Computed values

According to SevenNet-0 (machine-learned potential), a neutral molybdenum-on-chromium antisite defect (Mo_Cr) in hexagonal molybdenum chromium carbide (MoCrC₂) (P6₃/mmc) (32-atom cell, chemical potentials of the pure elements) has a formation energy of -0.3 eV. At the PBEsol level, a neutral native aluminum interstitial (Alᵢ) in aluminum antimonide (AlSb) (antimony-rich, 54 atoms/cell) shows a formation energy of 2.2 eV. At the SevenNet-0 (machine-learned potential) level, a neutral zinc vacancy (V_Zn) in B2 ZnAu (Pm3̄m) (gold-rich, 32 atoms/cell) shows a formation energy of -0.1 eV. At the PET-OMat-S (machine-learned potential) level, a neutral carbon vacancy (V_C) in rock-salt NbC (niobium-rich, 54 atoms/cell) shows a formation energy of -1.3 eV. At the PBEsol level, a neutral Si vacancy (site 7 of 8) in HfTi7Si8 (Pm) (32-atom cell, from the pure elements) shows a formation energy of 2.9 eV. According to PBE, a neutral oxygen vacancy (V_O) (site 4 of 8) in monoclinic Ti₃GeO₈ (Cm) (36-atom cell, chemical potentials of the pure elements) (remark: doubtful: it includes the strain energy of another functional's geometry) has a formation energy of 3.7 eV. According to PBEsol, a neutral tellurium vacancy (V_Te) (site 1 of 3) in monoclinic Cr₅Te₈ (C2/m) (tellurium-rich, 26 atoms/cell) has a formation energy of 2.2 eV. According to LDA, a neutral aluminum vacancy (V_Al) (site 2 of 2) in trigonal gallium aluminum antimonide (GaAl₂Sb₃) (P3m1) (24-atom cell, chemical potentials of the pure elements) (remark: doubtful: it includes the strain energy of another functional's geometry) has a formation energy of 2.5 eV. At the PET-OMat-S (machine-learned potential) level, a neutral aluminum-on-indium antisite defect (Al_In) (site 1 of 3) in trigonal ordered In₀.₃₇₅Ga₀.₂₅Al₀.₃₇₅N (P3m1) (48-atom cell, chemical potentials of the pure elements) shows a formation energy of -3.5 eV. At the PBEsol level, a neutral nitrogen vacancy (V_N) (site 3 of 3) in trigonal yttrium scandium nitride (YSc₅N₆) (P3̄m1) (36-atom cell, chemical potentials of the pure elements) shows a formation energy of 3.2 eV. At the PBE+D3 level, a neutral sulfur vacancy (V_S) (site 4 of 8) in orthorhombic ordered Al₂Ge₀.₅Si₀.₅S₅ (Pmn2₁) (32-atom cell, chemical potentials of the pure elements) (remark: doubtful: it includes the strain energy of another functional's geometry) shows a formation energy of 1.0 eV. According to r2SCAN, a neutral silicon vacancy (V_Si) (site 5 of 5) in monoclinic ordered Ge₀.₃₇₅Si₀.₆₂₅ (Cm) (germanium-rich, 32 atoms/cell) (remark: doubtful: it includes the strain energy of another functional's geometry) has a formation energy of 2.9 eV.